First-principles data

When the (100) facet of BaGe12Pt4 [No. 204] (terminated by Ge (out of 4 Ge) over BaGe4, 4 Ge and 4 Pt) is calculated with r2SCAN meta-GGA, the work function φ is 3.90 eV.
When As-site Ge in As3Sr2Zn2 [No. 12] (site 4i at 0.11 0 0.96) is calculated with r2SCAN with HSE06 band edges, the acceptor ionization energy (0/−) is 0.02 eV and the transition level ε(0/−) measured down from the CBM is 0.64 eV.